Computed values

MgCd₃S₄ (space group P-43m, #215), silver dopant on a magnesium site (Ag_Mg) / r2SCAN+rVV10, against HSE06's band edges / defect acceptor level above the valence band edge 1.15 eV / deepest defect level measured from the nearest band edge 1.15 eV
ZnGaPS (space group R3m, #160), copper dopant on a zinc site (Cu_Zn) / r2SCAN, against HSE06's band edges / defect acceptor level above the valence band edge 0.70 eV / deepest defect level measured from the nearest band edge 0.70 eV
β-magnesium molybdate, silicon at an interstitial site (Siᵢ) / r2SCAN, against HSE06's band edges / defect acceptor level above the valence band edge 4.58 eV / deepest defect level measured from the nearest band edge 2.24 eV
Al₅C₃N (space group P6₃/mmc, #194), fluorine at an interstitial site (Fᵢ) / a hydrogen-like model (on r2SCAN's band mass) (remark: a hydrogen-like estimate) / defect acceptor level above the valence band edge 0.08 eV / deepest defect level measured from the nearest band edge 0.08 eV
Ti₂SnO₆ (space group P-31m, #162), scandium dopant on a titanium site (Sc_Ti) / r2SCAN, against HSE06's band edges / defect acceptor level above the valence band edge 0.68 eV / deepest defect level measured from the nearest band edge 0.68 eV
Y₂MoO₆ (space group C2/c, #15), phosphorus at an interstitial site (Pᵢ) / r2SCAN, against HSE06's band edges / defect acceptor level above the valence band edge 3.24 eV
β-GaS (space group P63/mmc), interstitial O / r2SCAN+rVV10, against HSE06's band edges / defect acceptor level above the valence band edge 2.35 eV / deepest defect level measured from the nearest band edge 0.05 eV
Sb2Se2S (space group R-3m), V on Sb's site / r2SCAN+rVV10, against HSE06's band edges / defect acceptor level above the valence band edge 0.27 eV / deepest defect level measured from the nearest band edge 0.04 eV
ZnBe₃Se₄ (space group P-43m, #215), arsenic dopant on a selenium site (As_Se) / r2SCAN, against HSE06's band edges / defect acceptor level above the valence band edge 1.26 eV / deepest defect level measured from the nearest band edge 1.26 eV
orthorhombic tritantalum pentanitride, oxygen at an interstitial site (Oᵢ) / r2SCAN, against HSE06's band edges / defect acceptor level above the valence band edge 1.64 eV / deepest defect level measured from the nearest band edge 0.59 eV
CdZnTe2 (space group I-42d), Ag on Zn's site / r2SCAN+rVV10, against HSE06's band edges / defect acceptor level above the valence band edge 0.10 eV / deepest defect level measured from the nearest band edge 0.10 eV
In₇AlAs₈ (space group F-43m, #216), mercury dopant on an aluminum site (Hg_Al) / a hydrogen-like model (on r2SCAN+rVV10's band mass) (remark: a hydrogen-like estimate) / defect acceptor level above the valence band edge 0.04 eV / deepest defect level measured from the nearest band edge 0.04 eV
Ga₇AlAs₈ (space group F-43m, #216), zinc dopant on an aluminum site (Zn_Al) / a hydrogen-like model (on r2SCAN's band mass) (remark: a hydrogen-like estimate) / defect acceptor level above the valence band edge 0.04 eV / deepest defect level measured from the nearest band edge 0.04 eV
Pb₂Ti₃O₈ (space group C2/m, #12), silver dopant on a lead site (Ag_Pb) / r2SCAN+rVV10, against HSE06's band edges / defect acceptor level above the valence band edge 0.50 eV / deepest defect level measured from the nearest band edge 0.50 eV
Ca4Bi2O (space group I4/mmm), interstitial N / r2SCAN+rVV10, against HSE06's band edges / defect acceptor level above the valence band edge 0.25 eV / deepest defect level measured from the nearest band edge 0.25 eV
Pb₂SbI (space group R-3m, #166), oxygen at an interstitial site (Oᵢ) / a hydrogen-like model (on r2SCAN+rVV10's band mass) (remark: a hydrogen-like estimate) / defect acceptor level above the valence band edge 0.00 eV / deepest defect level measured from the nearest band edge 0.00 eV
HgBeTe₂ (space group I-42d, #122), copper dopant on a beryllium site (Cu_Be) / r2SCAN+rVV10, against HSE06's band edges / defect acceptor level above the valence band edge 0.09 eV / deepest defect level measured from the nearest band edge 0.09 eV
GeAs₂Se₄ (space group R-3m, #166), copper dopant on a germanium site (Cu_Ge) / a hydrogen-like model (on r2SCAN+rVV10's band mass) (remark: a hydrogen-like estimate) / defect acceptor level above the valence band edge 0.00 eV / deepest defect level measured from the nearest band edge 0.00 eV
Sb₂AsS₂ (space group C2/m, #12), nitrogen at an interstitial site (Nᵢ) / a hydrogen-like model (on r2SCAN+rVV10's band mass) (remark: a hydrogen-like estimate) / defect acceptor level above the valence band edge 0.00 eV / deepest defect level measured from the nearest band edge 0.00 eV
InAl2As3 (space group Cc), Hg on In's site / a hydrogen-like model (on r2SCAN+rVV10's band mass) (remark: a hydrogen-like estimate) / defect acceptor level above the valence band edge 0.04 eV / deepest defect level measured from the nearest band edge 0.04 eV
hexagonal cadmium(II) telluride, arsenic dopant on a tellurium site (As_Te) / r2SCAN+rVV10, against HSE06's band edges / defect acceptor level above the valence band edge 0.12 eV / deepest defect level measured from the nearest band edge 0.12 eV
Cd₃ZnTe₄ (space group I-42m, #121), silver dopant on a zinc site (Ag_Zn) / r2SCAN+rVV10, against HSE06's band edges / defect acceptor level above the valence band edge 0.22 eV / deepest defect level measured from the nearest band edge 0.22 eV
wurtzite ZnO (space group P63mc), interstitial F / r2SCAN, against HSE06's band edges / defect acceptor level above the valence band edge 0.90 eV / deepest defect level measured from the nearest band edge 0.90 eV
MgBeSn₂As₄ (space group I-4, #82), copper dopant on a magnesium site (Cu_Mg) / r2SCAN+rVV10, against HSE06's band edges / defect acceptor level above the valence band edge 0.36 eV / deepest defect level measured from the nearest band edge 0.36 eV
Cu₂InAlSeS₃ (space group P1, #1), antimony dopant on a selenium site (Sb_Se) / r2SCAN, against HSE06's band edges / defect acceptor level above the valence band edge 1.26 eV / deepest defect level measured from the nearest band edge 0.61 eV
Cd2SnSiAs4 (space group I-4), In on Sn's site / a hydrogen-like model (on r2SCAN+rVV10's band mass) (remark: a hydrogen-like estimate) / defect acceptor level above the valence band edge 0.02 eV / deepest defect level measured from the nearest band edge 0.02 eV
magnesium zirconium trioxide (MgZrO₃) (space group R3c, #161), scandium dopant on a zirconium site (Sc_Zr) / r2SCAN, against HSE06's band edges / defect acceptor level above the valence band edge 1.35 eV / deepest defect level measured from the nearest band edge 1.35 eV
Cu3PSe4 (space group Pmn21), interstitial Si / r2SCAN, against HSE06's band edges / defect acceptor level above the valence band edge 0.51 eV / deepest defect level measured from the nearest band edge 0.51 eV
Zn₅Te₄Se (space group P3m1, #156), silicon dopant on a tellurium site (Si_Te) / r2SCAN+rVV10, against HSE06's band edges / defect acceptor level above the valence band edge 0.38 eV / deepest defect level measured from the nearest band edge 0.38 eV
InAlN₂ (space group Pmc2₁, #26), magnesium dopant on an aluminum site (Mg_Al) / r2SCAN, against HSE06's band edges / defect acceptor level above the valence band edge 0.44 eV / deepest defect level measured from the nearest band edge 0.44 eV
15R-zinc(II) sulfide, copper dopant on a zinc site (Cu_Zn) / r2SCAN, against HSE06's band edges / defect acceptor level above the valence band edge 1.16 eV / deepest defect level measured from the nearest band edge 1.16 eV
CuZn₂GaTe₄ (space group I-42m, #121), zinc antisite on the gallium site (Zn_Ga) / a hydrogen-like model (on r2SCAN's band mass) (remark: a hydrogen-like estimate) / defect acceptor level above the valence band edge 0.04 eV / deepest defect level measured from the nearest band edge 0.04 eV